DFT results

With HSE06, we obtain for magnesium orthovanadate (Mg3V2O8) [Cmce] a net moment of 0.00 μB per atom.